First-principles data

| compound | case | method | remark | depth of the (+1/-1) level below the conduction band edge with each charge state at its most stable site and only the hydride counted at -1 [eV] | defect level +1/-1 below EC (positive = below the CBM), with each charge state at its minimum-energy site [eV] |
|---|---|---|---|---|---|
| interstitial H in amorphous InGaZnO4 of low density (4.75 g/cm³) | 168-atom sample no. 1 | HSE06 (relaxed in HSE06) | a learned potential made the glass; not checked against measurements; the RPA puts such levels lower in energy | -0.39 | -0.12 |